r2SCAN with semicore states run on amorphous InGaZnO4 generated with a cooling rate of 3 K/ps, Ga atom (bonded to 5 O at 1.85 to 2.03 Å) (the lower in coupling of 2 such), pristine, quenched model 6 (remark: such values missed their lab check; a learned potential made the glass) finished: ⁷¹Ga quadrupole coupling C_Q (eQV_zz/h) = -18.3 MHz
r2SCAN run on wurtzite aluminium nitride (space group P63mc, no. 186), complex formed by Ga on the Al site and the N vacancy, spin-polarized, total moment 0 μB at charge state +1 and 1 μB at charge state 0 finished: mass-weighted structural difference ΔQ = (Σ m_i ΔR_i²)^½ between charge states +1 and 0 = 1.91 amu^½ Å, maximum atomic displacement between charge states +1 and 0 = 0.16 angstrom
r2SCAN+rVV10 run on cluster of 2 In atoms on pristine, unpassivated wurtzite ZnO(10-10), energetically preferred flat adsorption geometry finished: r_min(In-In) within the cluster = 2.92 angstrom, shortest bond length to surface O = 2.28 angstrom, sum of the Bader charges of the cluster atoms = 0.81 e, Σm_Hirshfeld over the cluster atoms (spin only) = 0.0 μ_B, cluster adhesion energy referenced to the unrelaxed gas-phase cluster in its supported shape (positive means bound) = 3.09 eV
PBEsol on HSE06 geometries run on SiO2 on strained Si0.75Ge0.25(110) lattice-matched in plane to Si, interstitial H (charge +1; 1.2 Å into the amorphous SiO2 from the interface; nearest its centre are H at 0.0 Å, O at 1.0 Å and Si at 2.3 Å) in a stack (remark: atoms' shifts narrowly missed their lab check; one small model of the interface) finished: initial-state shift in the 2p binding energy of one silicon atom caused by the defect centered 3.7 Å away = 0.47 eV
DD-PBE0 on HSE06 geometries run on C (carbon) (space group Fd-3m, no. 227), substitutional Fe, defect charge +1, total spin 1/2, point symmetry close to D2d finished: spin population summed over all C atoms = -0.14 electrons, spin population summed over all Fe atoms = 1.14 electrons
r2SCAN run on IrO2 (iridium(IV) oxide) (space group P42/mnm, no. 136), vacancy-mediated Pt diffusion, substitutional on the Ir site, paired with V_Ir (remark: a structure wasn't relaxed in its final electronic state) finished: platinum Bader net charge in the minimum-energy state = 1.73 e, local magnetic moment on Pt in the most stable configuration = 0.02 μ_B, ground-state relaxation volume = -3.2 Å³, shortest Pt-O distance in the lowest-energy state = 1.97 angstrom
LAK on r2SCAN geometries run on amorphous In-Ga-O with In:Ga = 1:5, In atom (bonded to 6 O; 3.60 Å from the defect) at interstitial H (charge -1; as H on metal; nearest metals Ga at 1.5 Å, In at 2.3 Å, Ga at 2.3 Å, Ga at 3.5 Å and Ga at 3.5 Å) (remark: such values missed their lab check, which had only other elements; a learned potential made the glass; usually not the lowest form at this charge; includes a lasting rearrangement of the glass) finished: QCC C_Q for In-115 = 251 MHz
r2SCAN run on amorphous In-Ga-O with In:Ga = 2:1, In atom (neighbours O at 2.13, 2.14, 2.17, 2.20, 2.24 and 2.62 Å; nearest metal Ga at 3.01 Å; 4.86 Å from the defect) at an O vacancy holding one H (charge 0; as H on metal; the missing O was bonded to 2 In and 2 Ga; nearest metals Ga at 1.9 Å, Ga at 2.1 Å, In at 2.2 Å, In at 2.6 Å and Ga at 3.4 Å) (remark: a learned potential made the glass; the structure isn't a minimum in HSE06; it may ionize in a larger cell; this form is never the stable one in HSE06) finished: s-orbital spin population in the atom's PAW sphere = 0.006 electrons, α minus β p-electron population in the atom's PAW sphere = 0.002 electrons, l = 2 spin population in the atom's PAW augmentation sphere = 0.000 electrons
r2SCAN+rVV10 run on NbOI2-structured monolayer NbOBr2, +2% strain along the metal-oxygen chains with the halogen-bridged axis fixed, relaxed starting from the polar phase (remark: not checked against measurements) finished: shortest Nb–O bond length for 6-coordinate Nb = 1.79 angstrom, maximum Nb–O bond length for Nb with coordination number 6 = 2.15 angstrom, shortest Nb–Br bond length for 6-coordinate Nb = 2.59 angstrom, maximum Nb–Br bond length for Nb with coordination number 6 = 2.68 angstrom
HSE06 on r2SCAN+rVV10 geometries run on BeO in the wurtzite structure, stress-free, uniform polarization reversal through the layered hexagonal structure (remark: not checked against measurements; the saddle didn't fully converge; the band's highest image may be no saddle) finished: ferroelectric switching barrier = 286.7 meV per formula unit
HSE06 run on SiO2 on (001) silicon, O atom (bonded to 2 Si at 1.62 to 1.65 Å with an angle of 137°; 2.3 Å from the defect's centre; 1.9 Å into the amorphous SiO2 from the interface) at a Si dangling bond (backed by three O) with added Br (charge 0; 2.9 Å into the amorphous SiO2 from the interface) in a stack (remark: one small model of the interface) finished: ground-state IAO charge of O = -0.91 e
r2SCAN run on B4C (tetraboron carbide) (space group Cm, no. 8), Li interstitial (remark: this charge state isn't settled) finished: Q_Bader(Li), q = -1 = 0.84 e
r2SCAN-D4//ωB97X-D3(BJ) run on gaseous Cu(nacnac)(C2H4), name: (N,N'-dimethyl-2,4-pentanediiminato)(ethylene)copper (remark: not checked against measurements; the ion is at best metastable) finished: adiabatic EA with rearrangement of the anion = -0.68 eV, vertical photodetachment energy of the anion in its rearranged form = 1.52 eV
r2SCAN run on H_i in a-Sn-Zn-O (Sn:Zn = 1:2) (remark: a learned potential made the glass; not checked against measurements; the RPA puts such levels lower in energy; some of its traps are shallow in r2SCAN, and may ionise in a larger cell) finished: site-to-site standard deviation of the +1/-1 thermodynamic transition level = 0.25 eV, standard deviation among sites of the charge-state transition level (+1/-1), after any energetically downhill hop in either charge state = 0.25 eV, intersite standard deviation of the (+1/-1) level position (hydride centres only in the -1 state) = 0.24 eV
r2SCAN on HSE06 geometries run on HfSiO4 (hafnium(IV) silicate) (space group I41/amd, no. 141), Co on the Hf site, charge -2, spin 3/2, about Cs symmetry, nucleus: O with 1 Si at 1.60 Å and 1 Hf at 2.04 Å, 2.39 Å from the atom with the most spin finished: electric quadrupole interaction constant eQV_zz/h of O-17 = -3.11 MHz, spin density integrated over the atom's Voronoi cell = 0.029 electrons
PBEsol on rescaled r2SCAN geometries run on W (wolfram) (space group Im-3m, no. 229), C-O interstitial pair, supercell, N_sites = 108 (remark: not checked against measurements; the interaction reaches far, so further shells and periodic images may matter) finished: binding energy of the lowest-energy configuration found (positive = attractive) = 0.508 eV